Calculated properties

tungstenite (tungsten disulphide) (space group #194), uniaxially strained by -2.25% along [11-20], zero transverse strain by SevenNet-l3i5+D3(BJ) (machine-learned potential) → energy difference ΔE with respect to the unstrained lattice 5.961 meV per atom, uniaxial tensile stress (negative in compression) -4.981 GPa
rock-salt yttrium mononitride (space group #225), +1.6% (001) biaxial strain by PET-OMat-S (machine-learned potential) → energy difference ΔE with respect to the unstrained lattice 7.593 meV per atom, mean biaxial stress (tension positive) 4.973 GPa
4H-SiC (space group P63mc), +1% biaxial strain in the (0001) plane by WC → theoretical minimum direct energy gap 3.284 eV; vs experiment: unstrained SiC (cubic, F-43m): smallest direct gap 6.0 eV (300 K)
cubic Be2CoCr (space group #225) by PBEsol → enthalpy of formation -0.05 eV/atom
orthorhombic BiSb3Se2Te4 (space group #44), at 1.5 GPa by r2SCAN → cell length a 4.249 angstrom, b lattice parameter 6.310 angstrom, length of lattice vector c 22.08 angstrom, crystal density 6.971 g/cm^3, average nearest-neighbour interatomic distance 2.993 angstrom, minimum first-shell distance around Se 2.944 angstrom
rhombohedral ordered Ge2.5Si0.5N4 (space group #166), uniaxially strained by -3.6% along [1-100], zero transverse strain by PBEsol → effective mass of electrons 0.36 m_e
cubic AgZr3 (space group #221) by PBEsol → DOS near E_F (about ±0.2 eV) 1.301 states/eV per atom, avg. Fermi velocity v_F 2.852 10⁵ m/s
monoclinic ordered As2S1.5Te1.5 (space group #12) by LDA (remark: doubtful: it includes the strain energy of another functional's geometry) → enthalpy of formation -0.11 eV/atom
monoclinic As5Ga2In4P (space group #5), +1.5% (001) biaxial strain by PBEsol → energy difference ΔE with respect to the unstrained lattice 2.861 meV per atom, mean biaxial stress (tension positive) 1.216 GPa
orthorhombic Co2Fe5NiPd2 (space group #38) by PBEsol → net magnetic moment μ 1.85 μB/atom
cubic cuprous chloride (space group #221) by PBE+D3(BJ) → enthalpy of formation -0.04 eV/atom; vs experiment: CuCl (F-43m): formation enthalpy -137.2 kJ/mol, or -0.711 eV/atom
PbTiO2S (space group P4mm), at 10 GPa by PBE → cell length a 3.830 angstrom, length of lattice vector c 5.215 angstrom, crystal density 6.926 g/cm^3, average nearest-neighbour interatomic distance 2.129 angstrom, minimum first-shell distance around Pb 2.557 angstrom, distance from Pb to its farthest first-shell neighbor 2.557 angstrom
LiBaLaTeO6 (space group F-43m) by r2SCAN (remark: doubtful) → effective mass of electrons 2.13 m_e
MnFeCo2Ni4 (space group C2/m) by PBEsol → net magnetic moment μ 1.31 μB/atom
Mo2SSe2Te (space group P3m1) by MACE-MPA-0+D3(BJ) (machine-learned potential) (remark: without LO-TO splitting) → highest-frequency Γ mode without LO–TO splitting 389 cm-1
monoclinic GePd3Si3Zr (space group #6) by PBE → enthalpy of formation -0.41 eV/atom
rhombohedral MnNiSe2 (space group #166) by MACE-MPA-0 (machine-learned potential) (remark: without LO-TO splitting) → highest-frequency Γ mode without LO–TO splitting 173 cm-1
trigonal CdMg4O6Sn (space group #164) by TASK → theoretical minimum direct energy gap 1.334 eV
trigonal Al2Ga3InN6 (space group #156), +1.5% (0001) biaxial strain by PBE+D4 → hole effective mass (harmonic mean over directions) 0.696 m_e
trigonal ordered Ga0.75Al0.25P (space group #156), -1% strain applied along the [0001] axis by rSCAN (remark: doubtful) → effective mass of electrons 0.19 m_e
trigonal ordered HfS1.75Se0.25 (space group #156) by PBE0@PBE → theoretical minimum direct energy gap 2.997 eV
orthorhombic FeMnNiPt (space group #25), -1.5% (001) biaxial strain, out-of-plane dimension fixed by LDA → DOS near E_F (about ±0.4 eV) 1.103 states/eV per atom, max. atomic spin moment m_s 3.198 μB
LiPt (space group Pm-3m) by AM05 → DOS near E_F (about ±0.2 eV) 0.335 states/eV per atom, avg. Fermi velocity v_F 10.56 10⁵ m/s, Voigt–Reuss–Hill shear modulus 55.83 GPa, VRH-averaged elastic modulus E 145.5 GPa, single-crystal elastic constant C11 169.7 GPa, single-crystal elastic constant C12 100.1 GPa
HfS2Se2Sn, two-dimensional (2D) nanosheet, ε_xx = +1.5%, other strain components zero, x ∥ shortest lattice vector by r2SCAN (remark: doubtful) → electron affinity χ 6.13 eV